Simulation summary

- ScSeBr (#156): HSE06, on r2SCAN+rVV10's cells ΔE_g (HSE06) at 1% in-plane tensile strain 18 meV